Simulation summary

Sb3Se4 [R-3m, No. 166], (10-11) surface, terminated by Sb over Se, Se, Sb and Se / r²SCAN+rVV10 / work function: 4.3 eV
MnPd4 [I4/m], (110) surface, ending in half a plane of Pd over Mn / r²SCAN / work function: 4.3 eV